DFT results

DFT (PBEsol) run on TiCu3Al8 [C222], at p = 6 GPa finished: DOS within ~0.4 eV of E_F = 0.397 states/eV per atom
DFT (PBEsol) run on SrMgZnSi2 [P42/mmc] (remark: without LO-TO splitting) finished: top zone-centre optical mode = 388 cm^-1
PBEsol+DMFT run on LaScPd2InGa [Cm] finished: largest paramagnetic-state d-shell local moment at long times = 0.010 μ_B, largest instantaneous d-shell moment m_inst = 0.765 μ_B, quasiparticle mass enhancement = 1.005
DFT (r2SCAN) run on La2NP [P4/nmm], at p = 2 GPa finished: a-axis length = 4.592 Å, unit cell dimension c = 8.957 Å, density ρ = 5.677 g/cm³, mean nearest-neighbor separation = 2.516 Å